First-principles data

Ge_P in GaAlPAs (space group P3m1, No. 156) (site fraction 1/9) was studied in PBEsol (remark: doubtful), where its total spin moment m_s of the cell equals 0.120 Bohr magnetons and its largest atomic spin magnetic moment equals 0.009 Bohr magnetons.
Pt_Ni in beta-NiC2O4 (site fraction 1/4) was studied in MS1 (remark: not the ground state), where its total spin moment m_s of the cell equals 6 Bohr magnetons and its largest atomic spin magnetic moment equals 1.738 Bohr magnetons.
Sn_Mn in MnFe2Al (space group I4/mmm, No. 139) (site fraction 1/8) was studied in BEEF-vdW (remark: doubtful: the moment doesn't fit the electron count, so bands are partly filled on this k-mesh), where its total spin moment m_s of the cell equals 1.585 Bohr magnetons and its largest atomic spin magnetic moment equals 2.251 Bohr magnetons.
As_Se (site 1 of 5) in Mg2Cd3Se5 (space group Cm, No. 8) (site fraction 1/15) was studied in r2SCAN+D3(BJ), where its total spin moment m_s of the cell equals 1 Bohr magnetons and its largest atomic spin magnetic moment equals 0.354 Bohr magnetons.
Neutral V_P (next to 1 Al and 3 Ga) in Ga5AlN4P2 (space group R3, No. 146) (24-atom host supercell) was studied in r²SCAN (remark: doubtful), where its total spin moment m_s of the cell equals 0.440 Bohr magnetons and its largest atomic spin magnetic moment equals 0.036 Bohr magnetons.
Sb substituting for C in 3R β-CuCNS (space group R3m) (1 in 8) was studied in r2SCAN+rVV10, where its total spin moment m_s of the cell equals 1 Bohr magnetons and its largest atomic spin magnetic moment equals 0.514 Bohr magnetons.
Neutral V_Pd (site 2 of 5) in CrPd14Te (space group P4/mmm, No. 123) (32-atom host supercell) was studied in r2SCAN+rVV10 (remark: doubtful), where its total spin moment m_s of the cell equals 5.405 Bohr magnetons.
Within PBEsol, neutral Mg_Hf in MgHfO3 (space group R-3, No. 148) (70-atom host supercell) is found to have a total spin moment m_s of the cell of 2 Bohr magnetons and a largest atomic spin magnetic moment of 0.279 Bohr magnetons.
Within MS-B86bl, a neutral Al vacancy in Al3PO7 (space group R3m) (33-atom cell) is found to have a total spin moment m_s of the cell of 3 Bohr magnetons and a largest atomic spin magnetic moment of 0.621 Bohr magnetons.
Neutral O_i in Ba2LaFeO6 (space group Fm-3m, No. 225) (30-atom host supercell) was studied in r2SCAN+rVV10 (remark: not the ground state), where its total spin moment m_s of the cell equals 9 Bohr magnetons and its largest atomic spin magnetic moment equals 2.546 Bohr magnetons.
Within r²SCAN, neutral Mg_Co in tetragonal Mg2CoH5 (32-atom host supercell) (remark: doubtful: the moment doesn't fit the electron count, so bands are partly filled on this k-mesh) is found to have a total spin moment m_s of the cell of 0.853 Bohr magnetons and a largest atomic spin magnetic moment of 0.311 Bohr magnetons.
Within HSE06+D3(BJ), Al substituting for Sn in Hf2ZrSnSe8 (space group P3m1) (1 in 4) (remark: doubtful) is found to have a total spin moment m_s of the cell of 1 Bohr magnetons.
Within WC, neutral Vac_O (4-fold site) in Mg2V2O7 (space group C2/m, No. 12) (33-atom host supercell) is found to have a total spin moment m_s of the cell of 2 Bohr magnetons and a largest atomic spin magnetic moment of 0.536 Bohr magnetons.
Within PBEsol+SOC, Au substituting for Ru (site 1 of 2) in PtRu2NiGe4 (space group Pm) (12.5% Au) (remark: doubtful: the moment doesn't fit the electron count, so bands are partly filled on this k-mesh) is found to have a total spin moment m_s of the cell of 0.849 Bohr magnetons, a largest atomic spin magnetic moment of 0.225 Bohr magnetons and a largest orbital moment magnitude on any atom of 0.002 Bohr magnetons.
Within WC, neutral V_Sb (site 1 of 2) in In2AsSb (space group P1, No. 1) (32-atom host supercell) (remark: doubtful) is found to have a total spin moment m_s of the cell of 0.495 Bohr magnetons and a largest atomic spin magnetic moment of 0.133 Bohr magnetons.
Hf_Ca in scheelite CaWO4 (25% Hf-doped) was studied in MS0 (remark: doubtful: the moment doesn't fit the electron count, so bands are partly filled on this k-mesh), where its total spin moment m_s of the cell equals 1.112 Bohr magnetons and its largest atomic spin magnetic moment equals 0.743 Bohr magnetons.
I_Se in CdHgC4N4Se4 (space group P1, No. 1) (site fraction 1/8) was studied in LDA, where its total spin moment m_s of the cell equals 0.932 Bohr magnetons and its largest atomic spin magnetic moment equals 0.339 Bohr magnetons.
Within SOGGA, Cr_Mn (site 1 of 2) in Mn2FeTaO6 (space group R3, No. 146) (site fraction 1/8) is found to have a total spin moment m_s of the cell of 17 Bohr magnetons and a largest atomic spin magnetic moment of 4.330 Bohr magnetons.
Within r²SCAN, S_O in Sr2ZrMnO6 (space group Fm-3m, No. 225) (site fraction 1/24) (remark: not the ground state) is found to have a total spin moment m_s of the cell of 12 Bohr magnetons and a largest atomic spin magnetic moment of 2.601 Bohr magnetons.
Sb_Ge (site 1 of 2) in Al2Ge2O7 (space group P2_1/m, No. 11) (site fraction 1/8) was studied in PBEsol, where its total spin moment m_s of the cell equals 0.967 Bohr magnetons and its largest atomic spin magnetic moment equals 0.180 Bohr magnetons.
Within r²SCAN, B substituting for Si in Cs2SiF6 (space group Fm-3m) (1 in 4) is found to have a total spin moment m_s of the cell of 0.999 Bohr magnetons and a largest atomic spin magnetic moment of 0.158 Bohr magnetons.
O_H (site 1 of 3) in FrRb4H5 (space group Immm, No. 71) (site fraction 1/15) was studied in mTASK, where its total spin moment m_s of the cell equals 1 Bohr magnetons and its largest atomic spin magnetic moment equals 0.774 Bohr magnetons.
Within PBEsol, Ga_Si in thortveitite-type In2Si2O7 (site fraction 1/8) is found to have a total spin moment m_s of the cell of 1 Bohr magnetons and a largest atomic spin magnetic moment of 0.323 Bohr magnetons.
Neutral V_P (site 3 of 3) in InGa6P7 (space group R3, No. 146) (28-atom host supercell) was studied in SOGGA (remark: doubtful: the moment doesn't fit the electron count, so bands are partly filled on this k-mesh), where its total spin moment m_s of the cell equals 0.775 Bohr magnetons and its largest atomic spin magnetic moment equals 0.065 Bohr magnetons.
Neutral N_i in InGa6N7 (space group R3, No. 146) (28-atom host supercell) was studied in AM05, where its total spin moment m_s of the cell equals 1 Bohr magnetons and its largest atomic spin magnetic moment equals 0.354 Bohr magnetons.
Within PBEsol, neutral Te_Cd (next to 4 S) in Cd3ZnS2Te2 (space group Pmm2, No. 25) (32-atom host supercell) is found to have a total spin moment m_s of the cell of 2 Bohr magnetons and a largest atomic spin magnetic moment of 0.626 Bohr magnetons.
Br_Cl (site 2 of 2) in Rb2NiCl5 (space group I4mm, No. 107) (site fraction 1/20) was studied in EV93, where its total spin moment m_s of the cell equals 4.008 Bohr magnetons and its largest atomic spin magnetic moment equals 0.734 Bohr magnetons.
In_Fe in Rb3FeO3 (space group C2/m, No. 12) (site fraction 1/4) was studied in MS0, where its total spin moment m_s of the cell equals 5 Bohr magnetons and its largest atomic spin magnetic moment equals 3.931 Bohr magnetons.
B_C in Rb2HgC4N4 (space group Fd-3m, No. 227) (site fraction 1/16) was studied in PBEsol, where its total spin moment m_s of the cell equals 1 Bohr magnetons and its largest atomic spin magnetic moment equals 0.117 Bohr magnetons.
Within PBEsol, a neutral F vacancy (next to 1 Mg and 1 Mn) in MgMn2P2O8F2 (space group P1) (30-atom cell) is found to have a total spin moment m_s of the cell of 17 Bohr magnetons and a largest atomic spin magnetic moment of 3.820 Bohr magnetons.
Se_Br (site 2 of 2) in Cs5HBr4 (space group Fmmm, No. 69) (site fraction 1/12) was studied in r²SCAN (remark: doubtful: the run may have ended in a false, metastable or unconverged electronic or spin state), where its total spin moment m_s of the cell equals 1 Bohr magnetons and its largest atomic spin magnetic moment equals 0.635 Bohr magnetons.
Sn substituting for Sb in In4P2AsSb (space group P-4m2) (1 in 4) was studied in HSE06 (remark: doubtful), where its total spin moment m_s of the cell equals 1 Bohr magnetons.